Simulation summary

Compound	Space group	System	Functional	Remark	Result	measured
Ti6CP5	P2/m, No. 10	O substituting for P (site 2 of 3), with 20% oxygen	DFT (PBE)	-	density of states within about 0.4 eV of the Fermi level 0.575 states/eV per atom	-
HfTiSi2	Pmc21	(010) surface, 10.2 Å film	vdW-DF-cx	doubtful: it includes the strain energy of another functional's geometry	surface energy 2.77 J/m²	-
ordered Ga0.5Al0.5Sb	Pm, No. 6	-	AM05	-	calculated widest gap near the Fermi level 0.362 eV; calculated gap between filled and empty levels 0.362 eV	-
YSbO4	P2/c	-	PW91	-	volume 13.0 Å³ per atom	-
ordered AlP0.75Sb0.25	R3m, No. 160	(11-20) surface, 9.9 Å thick film	DFT (PBEsol)	-	ionization energy 4.99 eV	-
Cd2I3Cl	-	sheet	PBE0@PBE	-	calculated band gap 3.95 eV	-
demicheleite-(Br) (BiSBr)	-	Te substituting for Br, with 25% tellurium	PBE+D3(BJ)	-	calculated widest gap near the Fermi level 0.827 eV; calculated gap between filled and empty levels 0.000 eV	undoped BiSBr (SbSI type, Pnma): band gap = 1.88 eV
Cd2SiO4	Pbam, No. 55	(010) surface, 9.7 Å thick film	DFT (PBE)	-	electron affinity 4.65 eV	-